First-principles data

compound; space group; theory; result
BaCdS2; Pnma; r2SCAN, averaged at 300 K; mean hole mass 1.10 mₑ
orthorhombic ordered ZrNI0.5Br0.5; Pmm2; r2SCAN+D4, averaged at 300 K; mean hole mass 0.58 mₑ
trigonal Ge2Te3I4; P-3m1; r2SCAN+D4, averaged at 300 K; mean hole mass 0.74 mₑ
GaAlSe3; Cc; r2SCAN+rVV10, averaged at 300 K; mean hole mass 1.17 mₑ
KCu2TaS4; Ama2; r2SCAN+rVV10, averaged at 300 K; mean hole mass 1.54 mₑ
cubic Rb2MnCl6; Fm-3m; r2SCAN+U+rVV10, averaged at 300 K; mean hole mass 1.98 mₑ
monoclinic ZrTe2Br2; C2/m; r2SCAN+rVV10, averaged at 300 K; mean hole mass 0.92 mₑ
CuPt-type In0.5Ga0.5As; -; r2SCAN+rVV10, averaged at 300 K; mean hole mass 0.34 mₑ
tetragonal TcAlSi; P4/nmm; r2SCAN+rVV10, averaged at 300 K; mean hole mass 0.57 mₑ
double perovskite Ba2ScSbO6; -; r2SCAN, averaged at 300 K; mean hole mass 2.01 mₑ
rutile SnO2; P42/mnm; r2SCAN, averaged at 300 K; mean hole mass 1.59 mₑ
rhombohedral Tl2Zn3SeS4; R3m; r2SCAN+rVV10, averaged at 300 K; mean hole mass 1.05 mₑ
In3AsSe3; R3m; r2SCAN+rVV10, averaged at 300 K; mean hole mass 0.52 mₑ
orthorhombic Ag2HgSI2; Cmc21; r2SCAN+rVV10, averaged at 300 K; mean hole mass 1.68 mₑ
orthorhombic In3AsSe2S; Pmn21; a calculation of effective masses (r2SCAN on HSE06+D3's structure, without spin-orbit coupling); "mean hole mass 0.66 mₑ; density-of-states mass of the electrons 0.16 mₑ; electron mass in the lightest direction 0.12 mₑ; electron mass in the heaviest direction 0.22 mₑ; electrons' distance to the next band at their edge 0.69 eV; density-of-states mass of the holes 1.37 mₑ"
RbFeSe2; I-42d; r2SCAN+rVV10, averaged at 300 K; mean hole mass 1.47 mₑ
orthorhombic Cu2CdO2; C222; r2SCAN, averaged at 300 K; mean hole mass 0.587 mₑ
rhombohedral ordered Mg0.5Zn0.5O; R-3m; r2SCAN, averaged at 300 K; mean hole mass 2.16 mₑ
WMo2Te6; R3m; a calculation of effective masses (r2SCAN on HSE06+D3's structure, without spin-orbit coupling); "mean hole mass 1.94 mₑ; density-of-states mass of the electrons 1.43 mₑ; electron mass in the lightest direction 0.39 mₑ; electron mass in the heaviest direction 0.46 mₑ; electrons' distance to the next band at their edge 0.57 eV; density-of-states mass of the holes 2.02 mₑ"
tetragonal FeGaAs2; I-42d; r2SCAN, averaged at 300 K; mean hole mass 0.82 mₑ
SbPO4; P21/m; r2SCAN, averaged at 300 K; mean hole mass 1.04 mₑ
orthorhombic TlSeH; Cmc21; r2SCAN, averaged at 300 K; mean hole mass 0.88 mₑ
half-Heusler HfRhSb; F-43m; r2SCAN, averaged at 300 K; mean hole mass 0.50 mₑ
rhombohedral SrZnInP2; R-3m; r2SCAN, averaged at 300 K; mean hole mass 0.277 mₑ